DFT results

When the gas-phase dissociative electron attachment e⁻ + Rh(O)H2 → RhH2 + O⁻ is calculated with B2GP-PLYP-D3(BJ)//ωB97X-D3(BJ) (remark: not checked against measurements), the thermochemical threshold at 0 K is 1.99 eV.
When the EI fragmentation SiH(NH₂) + e⁻ → [NH₂]⁺ + SiH + 2e⁻ (gas phase) is calculated with CCSD(T)//ωB97X-D3(BJ) (remark: not checked against measurements), the thermochemical threshold at 0 K is 15.62 eV.
We ran ωB97M-V//ωB97X-D3(BJ) on the gas-phase dipolar dissociation e⁻ + ZrF₄(C₂H₄) → ZrF₄⁻ + C₂H₄⁺ + e⁻ (remark: not checked against measurements) and found that its thermochemical threshold at 0 K is 10.01 eV.
We ran r2SCAN-D4//ωB97X-D3(BJ) on the gas-phase dissociative electron attachment e⁻ + ZrCl2(NMe2)2 → ZrCl(NMe2)2 + Cl⁻ (remark: not checked against measurements) and found that its thermochemical threshold at 0 K is 1.63 eV.
We ran ωB97M-V//ωB97X-D3(BJ) on the gas-phase dissociative electron attachment e⁻ + ZrF4(NCMe) → ZrF4⁻ + MeCN (NCMe: acetonitrile) (remark: not checked against measurements) and found that its thermochemical threshold at 0 K is 0.21 eV.
We ran B2GP-PLYP-D3(BJ)//ωB97X-D3(BJ) on the reaction RuOCl₂(g) + e⁻ → RuOCl⁺(g) + Cl⁻(g) + e⁻ (remark: not checked against measurements; a ground state's spin is unsure) and found that its thermochemical threshold at 0 K is 9.04 eV.
When the gas-phase dissociative electron attachment e⁻ + MoO2(OMe)2 → MoO(OMe)2⁻ + O is calculated with ωB97M-V//ωB97X-D3(BJ) (remark: not checked against measurements), the thermochemical threshold at 0 K is 5.25 eV.
When the gas-phase ion-pair formation e⁻ + InF3(NHMe2) → InF2(NHMe2)⁺ + F⁻ + e⁻ is calculated with ωB97M-V//ωB97X-D3(BJ) (remark: not checked against measurements), the thermochemical threshold at 0 K is 8.72 eV.
When the reaction SiHClBrI(g) + e⁻ → SiHBrI⁺(g) + Cl⁻(g) + e⁻ is calculated with PBE0-D3(BJ)//ωB97X-D3(BJ) (remark: not checked against measurements), the thermochemical threshold at 0 K is 8.49 eV.
We ran ωB97M-V//ωB97X-D3(BJ) on the gas-phase dissociative electron attachment e⁻ + GeMe2I2 → GeMeI2 + CH3⁻ (remark: not checked against measurements) and found that its thermochemical threshold at 0 K is 3.14 eV.
We ran PBE0-D3(BJ)//ωB97X-D3(BJ) on the gas-phase dissociative electron attachment e⁻ + Hdmae → (CH3)2NCHCH2OH⁻ + H (parent molecule: 2-dimethylaminoethanol) (remark: not checked against measurements) and found that its thermochemical threshold at 0 K is 3.58 eV.
When the gas-phase dissociative ionization e⁻ + TaCl(NMe2) → Ta(NMe2) + Cl⁺ + 2 e⁻ is calculated with ωB97M-V//ωB97X-D3(BJ) (remark: not checked against measurements; a ground state's spin is unsure; spin-contaminated), the thermochemical threshold at 0 K is 18.05 eV.
When the gas-phase dissociative ionization e⁻ + AcOnBu → CH3CH2CH2CH2OCO + CH3⁺ + 2 e⁻ (parent molecule: butyl acetate) is calculated with r2SCAN-D4//ωB97X-D3(BJ), the thermochemical threshold at 0 K is 13.85 eV.
When the gas-phase dissociative electron attachment e⁻ + n-C3F7 → C2F4⁻ + CF3 (parent molecule: heptafluoropropyl radical) is calculated with PBE0-D3(BJ)//ωB97X-D3(BJ) (remark: not checked against measurements), the thermochemical threshold at 0 K is 1.76 eV.
When the reaction NH₂Br(g) + e⁻ → NHBr⁺(g) + H⁻(g) + e⁻ is calculated with CCSD(T)//ωB97X-D3(BJ) (remark: not checked against measurements; a ground state's spin is unsure), the thermochemical threshold at 0 K is 13.44 eV.
When the reaction AsH₃(g) + e⁻ → AsH₂(g) + H⁻(g) is calculated with r2SCAN-D4//ωB97X-D3(BJ) (remark: not checked against measurements), the thermochemical threshold at 0 K is 2.38 eV.
When fragmentation of a free Mn(OH) molecule into Mn⁺ + OH⁻ by inelastic electron scattering is calculated with CCSD(T)//ωB97X-D3(BJ) (remark: not checked against measurements), the thermochemical threshold at 0 K is 8.97 eV.
When the gas-phase ion-pair formation e⁻ + BFI → BI⁺ + F⁻ + e⁻ is calculated with CCSD(T)//ωB97X-D3(BJ) (remark: not checked against measurements), the thermochemical threshold at 0 K is 11.42 eV.
We ran PBE0-D3(BJ)//ωB97X-D3(BJ) on the gas-phase dissociative ionization e⁻ + Htriaz → triaz + H⁺ + 2 e⁻ (parent molecule: 1,3-diisopropyltriazene, triaz: the neutral radical of the 1,3-diisopropyltriazenido ligand) and found that its thermochemical threshold at 0 K is 17.33 eV.
We ran ωB97M-V//ωB97X-D3(BJ) on the gas-phase dissociative electron attachment e⁻ + Sn(vinyl)3 → Sn(vinyl)2 + C2H3⁻ (remark: not checked against measurements) and found that its thermochemical threshold at 0 K is 1.15 eV.
We ran B2GP-PLYP-D3(BJ)//ωB97X-D3(BJ) on the gas-phase dissociative electron attachment e⁻ + GeMeI2 → GeMeI + I⁻ (remark: not checked against measurements) and found that its thermochemical threshold at 0 K is -1.38 eV.
We ran r2SCAN-D4//ωB97X-D3(BJ) on the reaction GeHF₃(g) + e⁻ → GeF₃(g) + H⁻(g) (remark: not checked against measurements) and found that its thermochemical threshold at 0 K is 2.78 eV.
When the gas-phase ion-pair formation e⁻ + GeMe3(NEt2) → GeMe2(NEt2)⁺ + CH3⁻ + e⁻ is calculated with r2SCAN-D4//ωB97X-D3(BJ) (remark: not checked against measurements), the thermochemical threshold at 0 K is 8.74 eV.
We ran B2GP-PLYP-D3(BJ)//ωB97X-D3(BJ) on the reaction YI₂(OH)(g) + e⁻ → YI(OH)⁺(g) + I⁻(g) + e⁻ (remark: not checked against measurements) and found that its thermochemical threshold at 0 K is 7.09 eV.